DFT results

[r²SCAN+rVV10] a shorted capacitor of polar (Pca21) Hf0.5Zr0.5O2 (001) between O-ended RuO2(100) electrodes, 8 cation planes thick, ordered alloy, rutile RuO2 strained to fit the film, abrupt single-domain model, polarization counted from cubic fluorite, with 1/2 O added for each outermost cation at its top interface, polarized toward the top interface, at the interface that the polarization points away from (remark: not checked against measurements): areal number density of film O to electrode Ru contacts = 7.6 per nm², d_min(O_film–Ru_electrode) = 1.78 Å, average contact length d_avg from oxygen in the film to ruthenium in the electrode = 1.88 Å, areal number density of film Hf to electrode O contacts = 6.3 per nm², d_min(Hf_film–O_electrode) = 2.16 Å, average contact length d_avg from hafnium in the film to oxygen in the electrode = 2.39 Å
[r²SCAN+rVV10] shorted FeCAP made of (111)-oriented Pca21 Hf0.5Zr0.5O2 and Ru(0001) electrodes, 6 cation planes thick, ordered alloy, hcp Ru strained to fit the film, abrupt single-domain model, polarization counted from cubic fluorite, with Al in place of the metal of the electrode's first plane at its top interface, polarized toward the top interface, at the interface that the polarization points away from (remark: not checked against measurements): areal number density of film O to electrode Ru contacts = 11.0 per nm², d_min(O_film–Ru_electrode) = 1.99 Å, average contact length d_avg from oxygen in the film to ruthenium in the electrode = 2.19 Å, areal number density of film Zr to electrode Ru contacts = 17.7 per nm², d_min(Zr_film–Ru_electrode) = 2.93 Å, average contact length d_avg from zirconium in the film to ruthenium in the electrode = 3.42 Å
[r²SCAN+rVV10] short-circuited capacitor of monoclinic P21/c HfO2 (001) between O-terminated RuO2(100) electrodes, 8 cation planes thick, clamped to the polar phase's lattice, twofold axis a along the polar phase's long axis, rutile RuO2 strained to fit the film, single domain, at the narrower of its two interfaces (remark: not checked against measurements; an electrode reconstructed; an interface reacted; the film reconstructed here): areal number density of film O to electrode Ru contacts = 7.6 per nm², d_min(O_film–Ru_electrode) = 1.92 Å, average contact length d_avg from oxygen in the film to ruthenium in the electrode = 2.00 Å, areal number density of film Hf to electrode O contacts = 11.5 per nm², d_min(Hf_film–O_electrode) = 2.07 Å, average contact length d_avg from hafnium in the film to oxygen in the electrode = 2.30 Å
[r²SCAN+rVV10] shorted FeCAP made of (111)-oriented Pca21 HfO2 and Ru(0001) electrodes, 6 cation planes thick, hcp Ru strained to fit the film, abrupt single-domain model, polarization counted from cubic fluorite, with 1 O added for each outermost cation at its top interface, polarized toward the top interface, at the interface that the polarization points away from (remark: not checked against measurements): areal number density of film O to electrode Ru contacts = 11.1 per nm², d_min(O_film–Ru_electrode) = 1.98 Å, average contact length d_avg from oxygen in the film to ruthenium in the electrode = 2.20 Å, areal number density of film Hf to electrode Ru contacts = 31.2 per nm², d_min(Hf_film–Ru_electrode) = 3.00 Å, average contact length d_avg from hafnium in the film to ruthenium in the electrode = 3.42 Å